[PBE+D3(BJ)] Sb4S3Te3 in C2/m, under biaxial strain of +2% in the (001) plane, other dimensions fixed: energy relative to the unstrained cell = 5.307 meV/atom, mean in-plane stress, positive in tension = 1.435 GPa